Calculated properties

SrRuO3 (space group Cmcm) was studied in DFT (r2SCAN), where its D(E) averaged from about 0.4 eV below to about 0.4 eV above EF equals 0.638 states/eV per atom.